Simulation summary

crystal	case	method	remark	result
gaseous NHBr⁻	triplet, in loosely held pieces, anion of: bromohydridonitrogen	ωB97X-D3(BJ)	-	harmonic frequency ω_1 (of 4 modes, lowest first) 152 cm⁻¹; harmonic frequency ω_2 (of 4 modes, lowest first) 427 cm⁻¹; harmonic frequency ω_3 (of 4 modes, lowest first) 428 cm⁻¹; harmonic frequency ω_4 (of 4 modes, lowest first) 3135 cm⁻¹
gas-phase dissociation Mn(MeCp)(CO) → Mn(MeCp) + CO	-	ωB97M-V//ωB97X-D3(BJ)	not checked against measurements	bond dissociation energy (BDE) at 0 K 0.67 eV
the gas-phase reaction Al(CH3CH(CH2)CH3)Br2 → Al(CH3CH(CH2)CH3)Br + Br	-	ωB97M-V//PBE0-D3(BJ)	not checked against measurements	enthalpy of reaction at 298 K 422.6 kJ/mol
the aqueous cleavage of the Si-N bond of SiF3-NHSi(OH)3 (a cluster model of silicon nitride) by HF	3 further explicit waters, etchant at 1 mol/L, associative path	LC-ωPBE-D3(BJ)/SMD//B3LYP-D4	this method missed its lab check	G_rel of the 3rd intermediate (adduct, T = 25 °C, zero at isolated reactants) -51.4 kJ/mol; ΔG(isolated reactants → Si–N cleavage TS4) at 25 °C -15.2 kJ/mol; free energy of the product complex with respect to the isolated reactants at 25 °C -68.3 kJ/mol
amorphous In-Ga-Zn-O (In:Ga:Zn = 1:3:2)	O atom (bonded to 2 Ga and 1 Zn; 2.93 Å from the defect) at an O vacancy (charge 0; the missing O was bonded to 2 Ga and 1 Zn; nearest metals Ga at 1.5 Å, Ga at 1.8 Å, Zn at 2.7 Å, Ga at 3.4 Å and Zn at 3.5 Å)	r²SCAN	such values missed their lab check; a learned potential made the glass	¹⁷O NMR quadrupolar coupling parameter C_Q 6.01 MHz; electric-field-gradient (EFG) asymmetry η 0.34
amorphous HfO2 between TiN(001) electrodes with 5.2 more O per nm²	added N atom (bonded to 1 Ti at 1.74 Å and 2 Hf at 2.14 to 2.75 Å; 2.1 Å into the amorphous HfO2 from the electrode's outer plane) at N on O's site (2.1 Å into the amorphous HfO2 from the electrode's outer plane) in a stack	LAK ΔSCF on r²SCAN geometries	atoms' shifts narrowly missed their lab check; one small model of the interface; the stack has a lower, rebuilt form	N 1s core-electron binding energy (CEBE) from the Fermi level, with one-line calibration to experiment 394.99 eV; shift in the nitrogen 1s binding energy from its average in the interior of the electrode in the structure without the defect -2.24 eV
α-cristobalite SiO2(101) slab with single (Q3) silanols at a coverage of 4.9 nm⁻²	C atom (in a molecule with no bond to the surface; bonded to 2 H, O and C) of intact adsorbed EtOH, coverage 0.61 per nm²	PBEsol ΔSCF on r²SCAN+rVV10 geometries	its lab check passed, but had no case like this	C 1s XPS peak position on a binding-energy scale zeroed at the adsorbate-free surface's vacuum level and calibrated with one measured line 292.57 eV
CH3I on Rh(111)	-	rev-vdW-DF2	this method missed its lab check	binding energy to the surface (negative if bound) -1.20 eV; reaction energy to form it from the gases CH4, HI and H2 -0.54 eV